First-principles data

Formula; Symmetry; Functional; Compression modulus [GPa]
La2NaSbO6; P2_1/c; DFT-r2SCAN; 105
Rb6Ta5V5O28; Pm; DFT-r2SCAN; 90
MoHfC2; R3m; DFT-r2SCAN; 294
Be2AsN3; Cmc2_1; DFT-r2SCAN; 203
RuPt2; P63/mmc; r2SCAN+rVV10; 301
copper metasilicate; C2/m; r2SCAN+U+rVV10; 37
Cu2HfAs2; P-3m1; DFT-r2SCAN; 121
ordered LaAs0.5P0.5; R-3m; r2SCAN+rVV10; 75